Simulation summary

crystal & space group & system & functional & remark & result \\
\hline
an antiparallel bilayer of boron phosphide with its upper layer shifted 5/6 of the cell's long diagonal from Ab Ac stacking & - & sites lettered from the bottom, anions in capitals, Ab Ba is at 1/3 & r2SCAN+rVV10 & not checked against measurements & energy relative to Ab Ba stacking -17.99 meV per unit cell; perpendicular distance between facing atomic planes of neighbouring layers 3.865 Å \\
wurtzite aluminum nitride & P6₃mc & calcium–vacancy defect pair (Ca_Al–V_Al), total magnetic moment 1 μB for q = -1 and 2 μB for q = -2, metastable configuration at q = -1 & r2SCAN & may be a broken-symmetry spin state; the pair isn't bound at some charges & generalized coordinate change ΔQ, charge states -1/-2 1.21 amu^½ Å; maximum ionic displacement between the -1 and -2 charge states 0.10 Å \\
Nb on 1L 1T-ZrS₂ (one adsorbed atom) & - & - & HSE06//r2SCAN+rVV10 & the same calculation in r2SCAN+rVV10 missed its lab check on barriers; the program warned about an electronic state; may depend on the cell and k-mesh & activation energy for adatom hopping along the easiest direction 1.446 eV \\
4H-silicon carbide & - & scandium–silicon defect pair (Sc_Si–Si_C), 4H polytype, charge 0, spin 1/2, on the quasi-cubic site of C and the quasi-cubic site of Si, about C3v symmetry, nucleus: C with 4 Si at 1.96 to 1.99 Å and 1 Sc at 2.28 Å, 4.81 Å from the atom with the most spin & r2SCAN on HSE06 geometries & in a test radical the isotropic part was over 25% off the all-electron value & A_iso(¹³C) 1.12 MHz; ¹³C anisotropic hyperfine parameter b (A∥ = a + 2b) 1.60 MHz \\
SiGe (F-43m) at a substitutional Mn doping level of 7.3×10²⁰ cm⁻³ (Ge-site dopant fraction x = 3.12%) & - & ordered alloy phase, periodic dopants in the neutral charge state, undoped r2SCAN lattice vectors, spin-orbit effects omitted & r2SCAN & not checked against measurements; its carriers are neither clearly free nor bound & position of the L conduction-band minimum relative to Ec before doping 0.421 eV; doping-induced change in the conduction valley offset EL − Ec 0.059 eV \\
alpha-cristobalite SiO₂ (101) surface carrying 4.9 × 10¹⁴ single silanols/cm² & - & band of the O-H stretch of hydrogen-bonded OH bonded to Si (one mode per cell) at the reacting site before the step O-HfCl3* + HCOOH → O-HfCl2(O2CH)* + HCl (earlier: HfCl4 binds at O-H and loses Cl as HCl), supercell cross-section 1.6 nm² & PBEsol & - & d_avg of the bonds involved in the stretching mode 0.985 Å \\
one O₂ molecule on suspended single-layer hexagonal BN containing a triangular four-atom vacancy, one N and its three neighbours removed, with 6 edge atoms each passivated by a single H & - & - & r2SCAN+rVV10 & - & zero-point energy correction at the permeation transition state relative to the free gas 0.045 eV \\
I-covered Si(111) at 5.2 I atoms/nm², starting from the clean (2×2) reconstruction with adatoms and rest atoms & - & removal of one surface atom as SiI(g), 1.53 nm^2 surface supercell & r2SCAN+rVV10 & not checked against measurements; a rebuilt layer, which a real surface needn't reach; an upper bound & removal energy of the most easily removed site found, with surface species providing any ligands 3.88 eV \\